compound  space group  theory  result
monoclinic MgCdZn2Si2O8  Pm  DFT-PBEsol  Cd–neighbour distance averaged over the 7 closest atoms 2.363 angstrom; Mg–neighbour distance averaged over the 7 closest atoms 2.169 angstrom
monoclinic K2Na2Zn3CdBi2Sb2  Cm  DFT-r2SCAN  Cd–neighbour distance averaged over the 7 closest atoms 3.033 angstrom; Zn–neighbour distance averaged over the 7 closest atoms 3.112 angstrom